Crystal & Symmetry & Method & Remark & Result \\
\hline
MgCdZn$_{3}$Se$_{5}$ & R3m, #160 & PBEsol & - & single-crystal elastic constant C13 37.51 GPa; single-crystal elastic constant C33 104.5 GPa; single-crystal elastic constant C44 16.49 GPa; Poisson's ratio ν$_{H}$ in the Hill approximation 0.338; longitudinal wave velocity of the polycrystalline aggregate 4.131 km/s; transverse elastic wave velocity in the polycrystal 2.044 km/s \\
MgTiIrGa & F-43m & PBEsol & - & heat of formation -0.58 eV per atom \\
Ba$_{2}$SeS$_{2}$ & Cmc2$_{1}$, #36 & PBEsol & doubtful & reciprocal of the direction-averaged inverse hole effective mass 0.546 m_0 \\
Ba$_{3}$Ti$_{2}$O$_{7}$ & I4/mmm, #139 & r²SCAN & - & heat of formation -3.38 eV per atom \\